DFT results

r2SCAN+rVV10 run on α-cristobalite SiO2(101) with 4.9 single silanols per nm², band of the O-H stretch of weakly hydrogen-bonded OH bonded to Si (4 modes per cell), 1.6 nm² cell (remark: such values missed their lab check in r2SCAN+rVV10) finished: intensity-weighted average harmonic wavenumber = 3692 cm^-1, harmonic wavenumber ν̃ of the deuterated analogue (D instead of H) = 2690 cm^-1
transition-state theory on optB88-vdW//r2SCAN+rVV10 run on clean (001) surface of C54-type TiSi2, reaction Ru(dmpd)2 → C14H21Ru* + H* (by C-H scission; Ru(dmpd)2 = bis(2,4-dimethylpentadienyl)ruthenium), 1.57 nm² slab cell, gas phase at 10 Pa (remark: r2SCAN+rVV10 missed its lab check on sticking probabilities; a higher saddle may lie on the way; other bonds change too; the slab has a lower form) finished: log10 of the rate constant of the reverse reaction in s⁻¹ at 250 °C = 7.8, base-10 logarithm of the reactive sticking coefficient, 250 °C = 0.0
PBEsol on r2SCAN geometries run on interstitial La atom in OSG (SiCOH) with two methyl groups per three Si atoms, charge state +1, averaged over cells (remark: not checked against measurements; the glass is a bond-switching model; charge or spin leaves the guest in some cells; a saddle is unconfirmed; a lower path may be missing) finished: migration barrier over 10 Å from the lowest-energy site = 3.51 eV
transition-state theory on r2SCAN+rVV10 run on hydrogen-free silicon oxycarbide glass with 9 atomic percent carbon (simulated as Si42C10O64), one H2 molecule, closest guest–host pair H···O at 2.21 Å, in one cell's bottleneck, bounded by a ring of 7 Si plus 7 O and centred 2.3 Å from the nearest atom of the glass without the guest (remark: not checked against measurements; the glass is a bond-switching model; uncertain by an order of magnitude or more; a real film may be far more permeable) finished: base-10 logarithm of the gas permeability of that cell in mol/(m·s·Pa) at 25 °C in the dilute limit = -18.1, base-10 logarithm of the gas permeability of that cell in mol/(m·s·Pa) at 200 °C in the dilute limit = -16.3, base-10 logarithm of the gas permeability of that cell in mol/(m·s·Pa) at 400 °C in the dilute limit = -15.3, base-10 logarithm of the gas permeability of that cell in mol/(m·s·Pa) at 900 °C in the dilute limit = -14.2
scalar-relativistic LDA run on free pair of neutral bromine and palladium atoms, zero of energy at infinitely separated atoms, lowest electronic state obtained (remark: not checked against measurements) finished: two-body interaction energy at 2.2 Å separation = -3.214 eV
HISS run on an O vacancy in amorphous In-Ga-Zn oxide (In:Ga:Zn = 2:3:1), mean over sites (remark: a learned potential made the glass; leaves out levels buried in the valence band, so may be too shallow; some of its traps are shallow in r2SCAN, and may ionise in a larger cell) finished: occupied defect Kohn–Sham eigenvalue relative to the CBM, charge 0 = -2.08 eV
PBE0-D3(BJ) on r2SCAN+rVV10 geometries run on Al3O3N with an amorphous structure, one He atom, energetically preferred site in one glass model, centered 2.24 Å from the nearest atom of the unperturbed network, closest approach He–O at 2.32 Å (remark: not checked against measurements; a learned potential made the glass) finished: ΔE_sol (free gas → dissolved state, negative if exothermic) = 0.32 eV
HSE run on baddeleyite-type hafnium dioxide, La substituting for Hf (LaHf), charge +1, spin 1, about C1 symmetry, nucleus: O with 1 O at 2.10 Å and 4 Hf at 2.20 to 2.45 Å, 2.1 Å from the atom with the most spin (remark: a lower, rearranged state exists) finished: smallest-magnitude principal value of the ¹⁷O hyperfine tensor = -0.63 MHz, ¹⁷O principal hyperfine coupling constant (middle by magnitude) = -1.08 MHz, ¹⁷O principal hyperfine coupling constant (largest in magnitude) = -110 MHz, A_iso^core(¹⁷O) = 31.2 MHz
ωB97M-V//r2SCAN+rVV10 run on XeF2/Ge(100)-p(2×2), clean surface with buckled dimers, coverage 0.78 per nm², reacted: split into Xe (unbound) and 2 × F (on Ge), 2 Xe-F bonds opened (remark: the same calculation in r2SCAN+rVV10 missed its lab check) finished: reactive adsorption energy from the gas (negative if exothermic) = -6.66 eV
r2SCAN-D4/SMD//B3LYP-D4 run on the aqueous cleavage of the Si-H bond of SiH(SiH3)2-H (a cluster model of silicon) by HO2⁻ (keeping its O-O bond), 3 further explicit waters, etchant at 1 mol/L, associative path (remark: this method missed its lab check) finished: ΔG‡ at 25 °C (maximum rise in G from the reactants or any prior minimum) = 55.4 kJ mol⁻¹, log10 of the per-bond transition state theory rate in s⁻¹ at 25 °C in 1 M etchant = 3.1
CCSD(T)//ωB97X-D3(BJ) run on gaseous TiF(OH), name: fluoro(hydroxo)titanium (remark: not checked against measurements) finished: vertical ionization energy = 7.49 eV, adiabatic ionisation potential (AIP) = 7.31 eV, vertical electron affinity EA_v = 0.74 eV, EA_ad = 0.79 eV, vertical detachment energy (VDE) of the anion = 0.80 eV
transition-state theory on CCSD(T)//PBE0-D3(BJ) run on gas-phase reaction Zn(OtBu)2 → Zn(OH)(OtBu) + Me2C=CH2 (remark: not checked against measurements) finished: log10[k∞(200 °C)/s⁻¹] = -14.3, log10[k∞(300 °C)/s⁻¹] = -9.3, log10[k∞(400 °C)/s⁻¹] = -5.7
ωB97M-V/C-PCM//B3LYP-D4 with no outer waters and a literature proton hydration energy run on the aqueous equilibrium [Al(C6H4O2)(H2O)4]⁺ ⇌ [Al(C6H4O2)(OH)(H2O)3] + H⁺, ligand, in any protonation state: catecholate (remark: the same calculation in ωB97M-V/SMD missed its lab check) finished: −log Ka at 25 °C = -1.3
r²SCAN run on amorphous Ga-Zn oxide (Ga:Zn = 1:5), Zn atom (bonded to 3 O; to 4 O without the defect; 2.75 Å from the defect) at an O vacancy (charge +2; the missing O was bonded to 4 Zn; nearest metals Zn at 2.3 Å, Zn at 2.7 Å, Zn at 2.8 Å, Zn at 3.4 Å and Zn at 3.7 Å) (remark: such values missed their lab check; a learned potential made the glass) finished: C_Q(⁶⁷Zn) = 55.5 MHz, quadrupolar asymmetry parameter ηQ = 0.23
PBEsol + dilute-defect thermodynamics with r2SCAN vibrations run on Al3Os2 [I4/mmm], native Os interstitial (Os_i), in an interstitial hole (non-split), lowest formation energy among the sites found (remark: not checked against measurements; uses lower magnetic states in which it wasn't relaxed) finished: log10 of the equilibrium defect concentration per lattice site at 400 °C in the stoichiometric crystal = -50.2, log10 ceq (per lattice site) at 400 °C, Al-rich by 0.2 at.% = -55.2, log10 ceq (per lattice site) at 400 °C, Os-rich by 0.2 at.% = -45.2
r²SCAN run on Lu/Ta co-doped tetragonal Hf0.5Zr0.5O2 (P42/nmc) with 6.25% Lu and 6.25% Ta on the cation sites, 0 GPa, Hf14Zr14Lu2Ta2O64 quasirandom supercell, single configuration (remark: not checked against measurements) finished: average high-frequency dielectric constant ε∞ = 4.89
vdW-DF2 run on AlEt3 adsorbed on Ru(0001), with a quarter layer of O in hcp hollows (2×2), coverage 0.99 per nm², intact finished: d_min(Al_ads-O_surf) = 1.93 angstrom
r²SCAN run on non-crystalline In–Ga–Zn oxide with [In]:[Ga]:[Zn] = 2:1:2, Ga atom (bonded to 5 O; 3.36 Å from the defect) at an O vacancy (charge 0; the missing O was bonded to 2 In and 2 Zn; nearest metals Zn at 1.6 Å, Zn at 1.7 Å, In at 1.9 Å, In at 2.6 Å and Ga at 3.4 Å) (remark: such values missed their lab check; a learned potential made the glass) finished: C_Q (e²qQ/h) of ⁷¹Ga = -13.0 MHz, quadrupolar asymmetry parameter ηQ = 0.66
LAK on r2SCAN geometries run on amorphous In-Ga-Zn oxide (In:Ga:Zn = 1:1:2), O atom (bonded to 4 Zn; 3.09 Å from the defect) at an O vacancy holding one H (charge +1; as H on metal; the missing O was bonded to 2 In and 2 Zn; nearest metals In at 1.9 Å, Zn at 2.5 Å, In at 2.6 Å, Zn at 3.0 Å and Zn at 3.4 Å) (remark: such values missed their lab check; a learned potential made the glass; the sign means little, as η is near 1) finished: ¹⁷O C_Q = -2.34 MHz
HSE06-D3(BJ)//r2SCAN+rVV10 run on a-Al2O3 slab with 7.2 surface OH per nm², reaction [C6H13S]* + MoCl5 → Cl* + [C6H13S]MoCl4 at a full inhibitor layer of hexanethiol (bound by HexSH + OH* → C6H13S* + H2O; 4.5 per nm²), surface cell area 1.11 nm² (remark: not checked against measurements; one patch of a glass that a learned potential made; the separated products may be too high; the slab has a lower form) finished: overall reaction energy, separated reactants to separated products = -0.20 eV
r2SCAN+rVV10 on rescaled rev-vdW-DF2 geometries run on S in place of one Ru atom 4.2 Å below the Ru/Si-terminated CsCl-type RuSi(110) surface (remark: the same calculation in rev-vdW-DF2 missed its lab check on pure metals) finished: formation energy of substitutional S on the Ru site relative to H2S(g) − H2(g) and Ru(s) = 4.80 eV
LC-ωPBE-D3(BJ)/SMD//B3LYP-D4 run on the aqueous cleavage of the Si-N bond of Si(NHSiH3)3-NH2 (a cluster model of silicon nitride) by NH2OH (by its O), 3 further explicit waters, etchant at 1 mol/L, associative path (remark: this method missed its lab check) finished: Gibbs energy change ΔG for forming the prereaction complex from the separated reactants at 25 °C = 20.4 kJ mol⁻¹, activation free energy from the separated reactants to the first transition state (Si–O bond formation) at 25 °C = 69.1 kJ mol⁻¹, ΔGIM relative to the sum of the isolated reactants (adduct intermediate, T = 25 °C) = 13.6 kJ mol⁻¹, G_rel(TS2) at 25 °C (Si–N bond rupture, isolated reactants = 0) = 20.4 kJ mol⁻¹, relative Gibbs energy of the post-reaction complex (25 °C, separated reactants as zero) = -16.0 kJ mol⁻¹
ωB97M-V//ωB97X-D3(BJ) run on the gas-phase dissociative ionization e⁻ + ZnHPh → ZnPh⁺ + H + 2 e⁻ (remark: not checked against measurements) finished: thermochemical threshold at 0 K = 10.50 eV
LAK on r2SCAN geometries run on non-crystalline In–Ga–Zn oxide with [In]:[Ga]:[Zn] = 1:2:1, O atom (bonded to 2 In and 2 Zn; 3.78 Å from the defect) at an O vacancy holding two H (charge +2; as one H on metal and a hydroxyl; the missing O was bonded to 1 In, 2 Ga and 1 Zn; nearest metals Zn at 1.8 Å, In at 2.0 Å, Ga at 2.4 Å, Ga at 2.8 Å and Ga at 3.2 Å) (remark: such values missed their lab check; a learned potential made the glass; includes a lasting rearrangement of the glass) finished: ¹⁷O C_Q = 1.45 MHz